When Ca3Ag2Al7 (R-3m) (r2SCAN-optimized geometry) is calculated with DFT-HSE06, the ballistic conductance per unit area across the (0001) plane is 0.318 ×10¹⁵ S/m², the ballistic conductance per unit area across the (10-10) plane is 0.518 ×10¹⁵ S/m², the ballistic conductance per unit area across the (11-20) plane is 0.534 ×10¹⁵ S/m² and the ballistic conductance per unit area across the (10-11) plane is 0.514 ×10¹⁵ S/m².

We ran LAK on interstitial O in a stack of amorphous SiO2 between Mo(110) electrodes with 1.8 more O per nm² (1.4 Å from the electrode's outer plane at interface 2, 8.9×10¹³ per cm²) (remark: one site in one model; includes a wider rearrangement of the stack; only its sign was checked against measurements) and found that its Δφbn (positive if EWF rises) is 0.01 eV.